First-principles data

the transition state for diffusion of B into the W(110) surface, 1.8 B atoms/nm², between its most stable site up to 2.15 Å deep and that 2.15 to 4.3 Å deep by rev-vdW-DF2 → maximum displacement of the host atoms 0.43 Å, host-lattice strain energy 2.93 eV
bimolecular gas-phase insertion step SiHCl + ScCl3 → Sc(SiHCl2)Cl2 by PBE0-D3(BJ)//ωB97X-D3(BJ) (remark: the same calculation in ωB97M-V missed its lab check on transition metals' reaction enthalpies; a species has a lower isomer; the bond is only partly broken in the product) → reaction enthalpy ΔHr (298 K) -143.4 kJ mol⁻¹
gaseous GaCl(NH2), name: amidochlorogallium by G0W0@ωB97X-D3(BJ)//ωB97X-D3(BJ) (remark: not checked against measurements) → binding energy of occupied level 13, counted from the highest, with levels of like energy grouped 26.9 eV, binding energy of occupied level 14, counted from the highest, with levels of like energy grouped 27.4 eV
substitutional Au on the Ta site in amorphous Ta4N, site average by r²SCAN (remark: not checked against measurements; a learned potential made the glass; some hops differ from the host atom's; only 2 sites gave a value; sites were chosen for an easy hop of the host's atom) → binding energy to a neighboring Ta vacancy (positive = attractive) 0.02 eV, Q − Q_self for the vacancy hop, with Ta as the self-diffusing atom (barrier difference less binding) 0.20 eV
MgO, Li–N defect pair (Li_Mg–N_O), charge -1, spin 1/2, about C4v symmetry, nucleus: O with 1 Li at 2.04 Å and 5 Mg at 2.04 to 2.08 Å, 4.27 Å from the atom with the most spin by HSE → ¹⁷O A_iso -0.45 MHz, A_dip(¹⁷O) (A∥ = A_iso + 2A_dip) -0.29 MHz, ¹⁷O quadrupolar coupling constant CQ 0.61 MHz, asymmetry parameter η 0.00, net unpaired spin inside the atomic Voronoi polyhedron 0.001 electrons, p contribution to the site's PAW-sphere spin magnetisation 0.001 electrons
Cl occupying Al sites at a symmetric tilt boundary in CsCl-type RuAl (Σ = 5, boundary plane (210), tilt axis [001]), 0.84 solutes per nm² of boundary by r²SCAN → shortest Cl–Ru interatomic distance 2.29 Å, shortest Cl–Al interatomic distance 2.73 Å, Bader charge qB of the Cl impurity -0.63 e, increase in normal expansion over the pure, solute-free grain boundary 0.01 Å
H-terminated Ge(111) (one H per surface Ge atom), etch step (*Ge)2GeF2 → the surface without it + GeF2(g) (GeF2 leaving; once the site has reacted with 1 HF), cell area 1.25 nm² by rev-vdW-DF2//r²SCAN+rVV10 (remark: r2SCAN+rVV10 missed its lab check on desorption) → ΔE for the reaction giving separated products 1.44 eV
HfZrO4 (space group Pc), C–C defect pair (C_O–C_O), polar orthorhombic phase, Hf and Zr in alternate (001) planes, charge +1, spin 1/2, on the O site with 2 Hf and 2 Zr at a mean 2.19 Å and the O site with 2 Hf and 2 Zr at a mean 2.19 Å, about C1 symmetry, nucleus: Zr with 6 O at 1.97 to 2.43 Å and 2 C at 2.28 to 2.32 Å, 2.28 Å from the atom with the most spin by HSE (remark: this charge is never the stable one) → net unpaired spin inside the atomic Voronoi polyhedron 0.120 electrons, s contribution to the site's PAW-sphere spin magnetisation 0.008 electrons, p contribution to the site's PAW-sphere spin magnetisation 0.002 electrons, integrated d spin density inside the atomic PAW sphere 0.082 electrons, atomic f spin population ρf (PAW sphere) 0.003 electrons
hydroxylated anatase TiO2(001) at a terminal OH coverage of 4.7 nm⁻², C atom (in C2H6Al; bonded to 3 H and Al; C-Al 1.97 Å) of the adsorbed product of the step O-H* + AlMe3 → O-AlMe2* + CH4, surface coverage 0.78 nm⁻² by HSE06 ΔSCF on r²SCAN+rVV10 geometries (remark: its lab check passed, but had no case like this; the real surface's full reconstruction is left out; the product may have lower forms) → C 1s core-level binding energy (CLBE, from the surface's pre-adsorption vacuum level, aligned to one measured peak) 288.41 eV
monoclinic HfO2 (space group P21/c), Lu–Sn defect pair (Lu_Hf–Sn_Hf), charge +1, spin 1, about C1 symmetry, nucleus: O with 3 Hf at 2.05 to 2.21 Å, 2.58 Å from the atom with the most spin by HSE → smallest-magnitude principal value of the ¹⁷O hyperfine tensor -0.37 MHz, ¹⁷O HFC principal value Aii (second largest in magnitude) -0.67 MHz, ¹⁷O principal hyperfine coupling constant (largest in magnitude) -25.9 MHz, core correction A1c to the ¹⁷O Fermi-contact hyperfine coupling 7.16 MHz
the gas-phase ligand exchange Cu(P(CH3)3)(acac) + AlCl3 → Cu(P(CH3)3)Cl + Al(acac)Cl2, acac: acetylacetonate by ωB97X-D3(BJ) → entropy change of the reaction at 298 K and 1 bar -21.3 J/(mol K), change in zero-point energy on reaction 4.5 kJ mol⁻¹
gas-phase ion-pair formation e⁻ + WOCl4(thf) → WCl4(thf)⁺ + O⁻ + e⁻, thf: tetrahydrofuran by B2GP-PLYP-D3(BJ)//ωB97X-D3(BJ) (remark: not checked against measurements) → thermochemical reaction threshold ΔE(0 K) 12.00 eV
m-HfO2 (P21/c) with 3.12% N and 3.12% H on the anion sublattice, Hf32O60N2H2 supercell, zero stress by LDA (remark: not checked against measurements) → smallest of the three pseudocubic lattice parameters 5.061 Å, bpc (apc ≤ bpc ≤ cpc) 5.129 Å, longest pseudocubic lattice parameter 5.230 Å
reaction Mo(N(CH3)2)4(g) + 4 N2H4(g) → Mo(s) + 8 HCN(g) + 16 H2(g) + 2 N2(g) by optB88-vdW//rev-vdW-DF2 (remark: this method missed its lab check, putting depositions too far uphill) → ΔE_rxn (electronic) 11.50 eV, Gibbs free energy of reaction at 200 °C and 1 bar partial pressure of each gas -6.00 eV, Gibbs free energy of reaction at 300 °C and 1 bar partial pressure of each gas -8.81 eV, Gibbs free energy of reaction at 400 °C and 1 bar partial pressure of each gas -11.66 eV
the aqueous cleavage of the Si-O bond of Si(OSiH3)2(OH)-OH (a cluster model of SiO2) by two HF, 3 further explicit waters, etchant at 1 mol/L, its parts already together, associative path by ωB97M-V/SMD//B3LYP-D4 (remark: this method missed its lab check) → electronic energy of the product complex relative to the isolated reactants -57.8 kJ mol⁻¹
polar orthorhombic (Pca21) ZrO2 with Al on 12.5% of the cation sites and compensating vacancies on 3.12% of the O sites, (111) film at +2% biaxial strain, one quasi-random Zr28Al4O62 cell, lowest unconstrained path found for polarization reversal in 32 formula units by HSE06 on r²SCAN+rVV10 geometries (remark: not checked against measurements; the polar phase is strongly distorted) → polarisation switching barrier 70.0 meV per formula unit
cubic BN (space group F-43m), C–vacancy defect pair (C_B–V_B), charge 0, spin 1, about Cs symmetry, nucleus: N with 3 B at 1.51 to 1.52 Å, 2.75 Å from the atom with the most spin, mean of 2 alike by PBEsol on HSE06 geometries → ¹⁴N isotropic hyperfine coupling constant 19.5 MHz, ¹⁴N dipolar HFCC A_dip (A∥ = A_iso + 2A_dip) 12.6 MHz, CQ(¹⁴N) 1.08 MHz, net unpaired spin inside the atomic Voronoi polyhedron 0.482 electrons
fivefold-coordinated site on GaF3(01-12), reaction Ga(CO)* + CO(g) → Ga(CO)2* at a top Ga atom (originally bonded to 5 F), 2.01 nm² supercell by HSE06-D3(BJ)//r²SCAN+rVV10 (remark: not checked against measurements; a state may be metastable) → reaction energy of the ligand uptake step 1.53 eV
second intermediate of Ge–O bond scission in Ge(OGeH3)2(OH)–OGeH3 (GeO2 cluster model) by aqueous H2O2 with an unbroken O–O bond, 3 further explicit waters, etchant at 1 mol/L, associative path; at this point: adduct by ωB97M-V/SMD//B3LYP-D4 → Ge–O(leaving group) Wiberg bond index 0.41, IAO charge on the central Ge atom 1.70 e, IAO atomic charge on the departing O atom -0.78 e
GaN, Cd–Ge defect pair (Cd_Ga–Ge_Ga), charge-state-specific ground-state geometry by DD-r²SCAN (remark: not checked against measurements) → Ω_rel for q = +1 with EF at the valence-band maximum 7.7 Å^3, trace of the relaxation volume tensor for q = +1, EF at the CBM 13.7 Å^3, rate of change of the formation energy with equibiaxial tensile strain in (001), charge +1, Fermi level at the top of the valence band -166 meV/%, strain derivative of the defect formation energy for uniaxial stress along [100] (tensile strain positive), charge state +1, EF at the VBM, minimum over defect orientations -91 meV/%, max. dE_f/dε over orientations (uniaxial stress ∥ [100], tensile ε > 0, q = +1, EF = E_VBM) -33 meV/%
V_O+H near the interface of the HfO2/SiO2/Si(001) stack (model 2), a-SiO2 region, 0.8 Å from interface 1 (top face of Si(001) facing SiO2) by HSE (remark: one site in one model; the passivant doesn't stay bonded at the defect; its depth differs with its charge; not checked against measurements) → Eb,H (positive if bound) w.r.t. interstitial H 2.7 Å into amorphous SiO2 at EF = EC(Si) -0.90 eV
single-layer WSe2 with an amorphous HfO2 overlayer, O atom (bonded to 3 Hf at 1.98 to 2.24 Å; 2.0 Å from the defect's centre; 1.4 Å into the amorphous HfO2 from the interface) at an O vacancy (charge +2; 1.5 Å into the amorphous HfO2 from the interface) in a stack by PBEsol ΔSCF on HSE06+D3(BJ) geometries (remark: atoms' shifts narrowly missed their lab check; one small model of the interface; includes a wider rearrangement of the stack) → O 1s core-level shift relative to the same atom in the defect-free structure 1.46 eV, ΔEB^initial(O 1s) vs. the same atom without the defect 1.52 eV, ΔEB^final(O 1s), screening term only, vs. the same atom without the defect -0.06 eV
AlN(0001) slab with F at three per four uppermost Al atoms, after 4.0 N per nm² were each swapped for 3 F, reaction N(surface) + 3/2 F2(g) → 3 F(surface) + 1/2 N2(g), 1.00 nm² supercell by HSE06//r²SCAN+rVV10 (remark: not checked against measurements; a rebuilt layer, which a real surface needn't reach; the polar slab has an unscreened field) → average ΔE of reaction over the coverage range from zero to the present coverage -11.68 eV
gas-phase reaction [InCl2(OAc)]2 → 2 InCl2(OAc) by a collision-limit estimate on CCSD(T)//PBE0-D3(BJ) (remark: not checked against measurements) → upper bound on log10(k∞/s⁻¹) at 200 °C 7.1, upper bound on log10(k∞/s⁻¹) at 300 °C 9.1, upper bound on log10(k∞/s⁻¹) at 400 °C 10.5